Within r²SCAN+U, NaCrGe2O6 pyroxene (at a temperature of 600 K) is found to have a percentage ratio of third-order to harmonic forces under classical thermal sampling of 22, a four-phonon scattering as a percentage of all scattering of heat-carrying phonons of 24 and an off-diagonal contribution to lattice thermal conductivity in percent of 31.
Ba5Ru2O9Br2 [P6_3/mmc] (at a temperature of 300 K) was studied in r²SCAN, where its median free path of the heat carriers equals 12 nm, its median vg (heat carriers) equals 1.9 km s⁻¹ and its κ-weighted median phonon relaxation time equals 6.3 ps.
The Ti 2p3/2 core level of Hf3TiO8 [I-42m] was studied in HSE, where its core-level-to-VBM binding energy difference equals 455.00 eV.
MnAs2O6 [P-31m] was studied in r²SCAN+U and HSE06, where its vibrational frequency with the highest IR intensity equals 536 cm-1, its intensity of the strongest IR band equals 2750 km/mol, its IR intensity summed over all modes equals 6098 km/mol and its max. polar LO freq. equals 778 cm-1.
Within r²SCAN, CuZn2F8 [C2/m] is found to have an rms displacement of F along the a axis at 298 K of 0.117 Å, a root mean square displacement (RMSD) of F along the crystallographic b axis at 298 K of 0.113 Å and a u_rms,∥c(F, 298 K) of 0.122 Å.
Within r²SCAN, ZnBeSe2 [Pmn2_1] (at a temperature of 600 K) is found to have a percentage ratio of third-order to harmonic forces under classical thermal sampling of 25, a four-phonon scattering as a percentage of all scattering of heat-carrying phonons of 16 and an off-diagonal contribution to lattice thermal conductivity in percent of 1.
HgZnTe2 [Pmn21] was studied in r²SCAN+rVV10 and r²SCAN, where its largest thickness-shear coupling k² equals 0.2 %, its thin-film piezo coefficient e31f (max.) equals 0.11 C/m2 and its largest piezoelectric energy harvesting (PEH) figure of merit equals 0.1 GPa.
RbZn4P3 [P4/mmm] was studied in r²SCAN, where its highest phonon frequency ω_max equals 326 cm-1, its mean phonon frequency equals 164 cm-1, its Debye temperature ΘD based on the mean phonon frequency ⟨ω⟩ equals 315 K, its widest phononic band gap equals 0 cm-1, its zero-point energy (ZPE) equals 30.5 meV atom⁻¹ and its constant-volume specific heat capacity at 298 K equals 0.424 J g⁻¹ K⁻¹.